First-principles data

- MnRh4Ga3 (Fd-3m): DFT (r2SCAN) G-modulus 95 GPa, Young's modulus (Y) 246 GPa